cubic BaCl2, electron carriers by r2SCAN with spin–orbit coupling -> maximum power factor per unit relaxation time (PF/τ) at 300 K 12 ×10¹⁰ W/(m K² s), maximum power factor per unit relaxation time (PF/τ) at 600 K 31 ×10¹⁰ W/(m K² s), maximum power factor per unit relaxation time (PF/τ) at 900 K 48 ×10¹⁰ W/(m K² s)
rock-salt CsBr [Fm-3m], electrons by r2SCAN with spin–orbit coupling -> maximum power factor per unit relaxation time (PF/τ) at 300 K 5.0 ×10¹⁰ W/(m K² s), maximum power factor per unit relaxation time (PF/τ) at 600 K 19 ×10¹⁰ W/(m K² s), maximum power factor per unit relaxation time (PF/τ) at 900 K 40 ×10¹⁰ W/(m K² s)
Be1 Se4 Zn3 [P-43m], electron carriers by HSE06 with spin–orbit coupling -> maximum power factor per unit relaxation time (PF/τ) at 300 K 1.6 ×10¹⁰ W/(m K² s), maximum power factor per unit relaxation time (PF/τ) at 600 K 4.5 ×10¹⁰ W/(m K² s), maximum power factor per unit relaxation time (PF/τ) at 900 K 8.0 ×10¹⁰ W/(m K² s)
LaYS2F2 [P4mm], holes by r2SCAN with spin–orbit coupling -> maximum power factor per unit relaxation time (PF/τ) at 300 K 13 ×10¹⁰ W/(m K² s), maximum power factor per unit relaxation time (PF/τ) at 600 K 39 ×10¹⁰ W/(m K² s), maximum power factor per unit relaxation time (PF/τ) at 900 K 62 ×10¹⁰ W/(m K² s)
HgZnSe2 [Pna21], holes by r2SCAN with spin–orbit coupling (remark: The undoped crystal's own electrons and holes change the coefficient by 10 μV/K or more up to 10¹⁸ per cm³ at 600 K and up to 10¹⁹ at 900 K, and the second set's often at heavier doping and lower temperature too. Those values, of which some even have their sign reversed, hang on the gap, and on giving electrons and holes the same relaxation time. r2SCAN usually makes a gap too narrow. HSE06 gives these bands a gap of 0.96 eV) -> maximum PF/τ at 300 K with a Seebeck coefficient of at least 100 μV/K in magnitude 4.9 ×10¹⁰ W/(m K² s), maximum PF/τ at 600 K with a Seebeck coefficient of at least 100 μV/K in magnitude 17 ×10¹⁰ W/(m K² s)
Pb2ZrTiO6 [P4mm], electrons by r2SCAN with spin–orbit coupling -> maximum power factor per unit relaxation time (PF/τ) at 300 K 13 ×10¹⁰ W/(m K² s), maximum power factor per unit relaxation time (PF/τ) at 600 K 29 ×10¹⁰ W/(m K² s), maximum power factor per unit relaxation time (PF/τ) at 900 K 44 ×10¹⁰ W/(m K² s)
Ag2 B1 In1 S4 [I-4], electron carriers by r2SCAN with spin–orbit coupling -> maximum power factor per unit relaxation time (PF/τ) at 300 K 1.8 ×10¹⁰ W/(m K² s), maximum power factor per unit relaxation time (PF/τ) at 600 K 4.8 ×10¹⁰ W/(m K² s), maximum power factor per unit relaxation time (PF/τ) at 900 K 8.5 ×10¹⁰ W/(m K² s)
Cs1 La1 Te3 Zn1 [Cmcm], hole transport by HSE06 with spin–orbit coupling -> maximum power factor per unit relaxation time (PF/τ) at 300 K 5.2 ×10¹⁰ W/(m K² s), maximum power factor per unit relaxation time (PF/τ) at 600 K 13 ×10¹⁰ W/(m K² s), maximum power factor per unit relaxation time (PF/τ) at 900 K 20 ×10¹⁰ W/(m K² s)
Ba6 S2 Se3 Te1 [C2/m], hole transport by HSE06 with spin–orbit coupling -> maximum power factor per unit relaxation time (PF/τ) at 300 K 4.8 ×10¹⁰ W/(m K² s), maximum power factor per unit relaxation time (PF/τ) at 600 K 10 ×10¹⁰ W/(m K² s), maximum power factor per unit relaxation time (PF/τ) at 900 K 17 ×10¹⁰ W/(m K² s)
Ba6 H26 Mg7 [Immm], electron carriers by r2SCAN with spin–orbit coupling -> maximum power factor per unit relaxation time (PF/τ) at 300 K 8.8 ×10¹⁰ W/(m K² s), maximum power factor per unit relaxation time (PF/τ) at 600 K 15 ×10¹⁰ W/(m K² s), maximum power factor per unit relaxation time (PF/τ) at 900 K 18 ×10¹⁰ W/(m K² s)
tetragonal YNbO4, hole transport by r2SCAN with spin–orbit coupling -> maximum power factor per unit relaxation time (PF/τ) at 300 K 24 ×10¹⁰ W/(m K² s), maximum power factor per unit relaxation time (PF/τ) at 600 K 36 ×10¹⁰ W/(m K² s), maximum power factor per unit relaxation time (PF/τ) at 900 K 38 ×10¹⁰ W/(m K² s)
Li14 N6 O3 P2 [P-3], hole transport by HSE06 with spin–orbit coupling -> maximum power factor per unit relaxation time (PF/τ) at 300 K 35 ×10¹⁰ W/(m K² s), maximum power factor per unit relaxation time (PF/τ) at 600 K 47 ×10¹⁰ W/(m K² s), maximum power factor per unit relaxation time (PF/τ) at 900 K 48 ×10¹⁰ W/(m K² s)